Computed values

Q: What does GGA-PBEsol give for rhombohedral ordered ScP<sub>0.5</sub>As<sub>0.5</sub> (R-3m)?
A: The E<sub>f</sub> is -1.5 eV/atom.

Task: estimate the PET-MAD-S 1.6 (machine-learned potential) result for Nb5Pt3 (P-4m2).
Answer: E<sub>f</sub> -0.5 eV/atom

Task: estimate the PET-OMat-S (machine-learned potential) result for Ag7Zn3 (C2/m).
Answer: E<sub>f</sub> 0.0 eV/atom

Q: What does LDA give for NiAuAl4 (P3m1) (remark: doubtful: it includes the strain energy of another functional's geometry)?
A: The E<sub>f</sub> is -0.2 eV/atom.

Q: What does PET-OMAD-S (machine-learned potential) give for orthorhombic ordered CaS<sub>0.25</sub>Se<sub>0.75</sub> (Cmmm)?
A: The E<sub>f</sub> is -2.1 eV/atom.

Q: What does GGA-PBEsol give for BaLaNSe (Pca21)?
A: The E<sub>f</sub> is -1.6 eV/atom.

Task: estimate the optB88-vdW result for monoclinic C<sub>14</sub>H<sub>18</sub>Ag<sub>2</sub>Cl<sub>4</sub>N<sub>2</sub> (C2/m) (remark: doubtful: it includes the strain energy of another functional's geometry).
Answer: E<sub>f</sub> -0.2 eV/atom

Q: What does GGA-PBEsol give for tetragonal Sr<sub>2</sub>CuMn<sub>3</sub>P<sub>4</sub> (P-4m2)?
A: The E<sub>f</sub> is -0.6 eV/atom.

Task: estimate the SevenNet-l3i5 (machine-learned potential) result for orthorhombic LaAgO<sub>3</sub> (Ama2).
Answer: E<sub>f</sub> -1.8 eV/atom

Q: What does r²SCAN give for LaAu2Hg2 (I4/mmm)?
A: The E<sub>f</sub> is -0.5 eV/atom.

Q: What does r²SCAN give for triclinic C<sub>9</sub>H<sub>7</sub>P<sub>3</sub> (P-1) (remark: doubtful: it includes the strain energy of another functional's geometry)?
A: The E<sub>f</sub> is 0.2 eV/atom.

Q: What does GGA-PBEsol give for tetragonal Ti<sub>2</sub>ZrGeO<sub>8</sub> (I-42m)?
A: The E<sub>f</sub> is -2.9 eV/atom.

Task: estimate the LDA result for Fe5Pt4Ni (P4/mmm) (remark: doubtful: it includes the strain energy of another functional's geometry).
Answer: E<sub>f</sub> -0.1 eV/atom

Task: estimate the LDA result for monoclinic MnIrO<sub>4</sub> (C2/m) (remark: doubtful: it includes the strain energy of another functional's geometry).
Answer: E<sub>f</sub> -1.3 eV/atom

Task: estimate the GGA-PBEsol result for monoclinic Na<sub>4</sub>Cu<sub>2</sub>I<sub>5</sub>Cl (C2/m).
Answer: E<sub>f</sub> -1.0 eV/atom

Task: estimate the GGA-PBEsol result for MgCd3Se3Te (Pmm2).
Answer: E<sub>f</sub> -0.6 eV/atom